Q: What does r2SCAN with a full core hole give for an O atom (neighbours Ga at 1.88 Å (which has 4 O), In at 2.05 Å (5 O), In at 2.36 Å (7 O), In at 2.44 Å (6 O); 2.31 Å from the defect) at an O vacancy (charge +2; the missing O was bonded to 3 In and 1 Ga; nearest metals In at 2.4 Å, In at 2.4 Å, In at 2.5 Å, Ga at 2.6 Å and Ga at 2.6 Å) in amorphous InGaZnO_x (In/Ga/Zn molar ratio 2/3/1) (1 eV broadening, energy scale calibrated to ZnO's measured peak) (remark: not checked against measurements; a learned potential made the glass; includes a lasting rearrangement of the glass)?
A: The peak cross-section of the O K-edge absorption (1st of 4 peaks) is 1.20 Mb, the peak cross-section of the O K-edge absorption (2nd of 4 peaks) is 0.88 Mb, the peak cross-section of the O K-edge absorption (3rd of 4 peaks) is 0.70 Mb and the peak cross-section of the O K-edge absorption (4th of 4 peaks) is 0.40 Mb.

Task: estimate the r2SCAN with half a core hole result for an O atom (neighbours Ga at 1.81 Å (which has 4 O), In at 2.07 Å (6 O), In at 2.17 Å (5 O)) in amorphous In-Ga oxide (In:Ga = 1:1) (defect-free, quenched sample 5, 1 eV broadening, energy scale calibrated to ZnO's measured peak) (remark: not checked against measurements; a learned potential made the glass).
Answer: peak cross-section of the O K-edge absorption (1st of 3 peaks) 1.03 Mb, peak cross-section of the O K-edge absorption (2nd of 3 peaks) 0.85 Mb and peak cross-section of the O K-edge absorption (3rd of 3 peaks) 0.73 Mb